First-principles data

HSE06 gives a silicon-for-phosphorus substitution (Si_P) in Al3In2PAs4 in P1 (1 in every 4 substituted) a calculated widest gap near the Fermi level of 1.777 eV and a calculated gap between filled and empty levels of 0.000 eV.
HSE06 gives a silicon-for-phosphorus substitution (Si_P) (site 3 of 3) in Al2Ga3P5 in C2 (1 in every 15 substituted) (remark: doubtful: the run may have ended in a false, metastable or unconverged electronic or spin state) a calculated widest gap near the Fermi level of 1.960 eV and a calculated gap between filled and empty levels of 0.000 eV.